Calculated properties

Mo3Cr4 [I4/mmm] by r²SCAN -> computed band gap 0.0 eV